DFT results

Q: What does r²SCAN give for RhRuZr$_{2}$ in P4/mmm?
A: The intensity reflection coefficient at 450 nm is 43 %, the intensity reflection coefficient at 550 nm is 44 %, the intensity reflection coefficient at 633 nm is 51 % and the intensity reflection coefficient at 650 nm is 52 %.

Q: What does r²SCAN shifted to the HSE06 gap give for H$_{2}$LaNpO$_{6}$ in P$\bar{1}$?
A: The refractive index n (λ → ∞) is 1.96, the high-frequency dielectric constant is 3.85, the refractive index at a wavelength of 589 nm is 2.02, the Δn (long-wavelength limit) is 0.272, the birefringence at 589 nm is 0.295 and the Abbe number V$_{d}$ is 23.

Q: What does r²SCAN+U give for AlF$_{6}$FrMn in Imma?
A: The volume per atom is 15.4 Å^3/atom.

Task: estimate the r²SCAN result for AlNaP$_{3}$Sr$_{2}$ in C2/m.
Answer: Bader volume averaged over Na sites 10.0 Å3, Bader volume averaged over Sr sites 19.7 Å3, Bader volume averaged over Al sites 6.4 Å3 and Bader volume averaged over P sites 37.4 Å3